Q: What does r2SCAN meta-GGA give for sigma-9 (114)[1-10] symmetric tilt grain boundary in bcc Mo containing Mn (solute on the Mo site 1.9 Å away from the interface plane, boundary area of 0.84 nm² per solute atom) (remark: this method missed its lab check)?
A: The segregation energy from a substitutional site in bulk Mo (negative if bound) is -0.05 eV.

Task: estimate the RPBE result for W at the coincidence boundary between Mo (110) and TiN (001) (interfacial solute density of one atom per 0.84 nm², 12:10 surface cells in coincidence at 26.2°, TiN side strained by -1.9% and -4.1%) (remark: not checked against measurements; an idealized interface, with no sites tried inside the TiN).
Answer: segregation energy from a substitutional site in bulk Mo (negative if bound) (most stable site) 0.02 eV

Q: What does r2SCAN meta-GGA give for tin at the coincidence-lattice interface of molybdenum (110) with the (0001) face of β-phase Si3N4 (substitutional at the most loosely packed Mo site, 1.05 nm² per solute, 15:2 supercell matching, rotation 19.5°, in-plane strain in Si3N4 of 3.6% and 1.5%) (remark: not checked against measurements; an idealized interface, with no sites tried inside the Si3N4)?
A: The segregation energy from a substitutional site in bulk Mo (negative if bound) is -1.11 eV.

Q: What does r2SCAN meta-GGA give for S at the coincidence interface of Mo(110) with Si-terminated 3C-SiC(111) (one solute atom per 0.84 nm², matched at 6:5 surface cells, rotated by 19.5°, SiC strained by 2.3% and 0.2%) (remark: not checked against measurements; an idealized interface, with no sites tried inside the SiC)?
A: The segregation energy from a substitutional site in bulk Mo (negative if bound) (most stable site) is -2.02 eV.